Computed values

We ran r2SCAN on Cr2FeCo9N3 (P-3m1) and found that its density of states within about 0.4 eV of the Fermi energy is 0.544 states/eV per atom, its spin polarization around the Fermi energy is 17.75 % and its max. atomic spin moment ms is 3.387 μ_B.